Formula, Symmetry, Case, Method, Total magnetic moment per atom [μ_B/atom]
FePt2Ni, "P4/mmm, No. 123", "-2.25% [001] uniaxial strain, lateral dimensions fixed", PBEsol, 1.17
MnPd3, "Pm-3m, No. 221", in the MnNi3 lattice, HSE06, 1.28